{"compound": "atomic iodine adsorbed on the Si-terminated (111) surface of CoSi2 with 1.8 preadsorbed PF3 per nm²", "system": "simulation cell of 1.12 nm² in the surface plane", "method": "rev-vdW-DF2", "shortest I–Co bond length between adsorbate and surface [Å]": 2.67, "shortest I–Si bond length between adsorbate and surface [Å]": 2.71}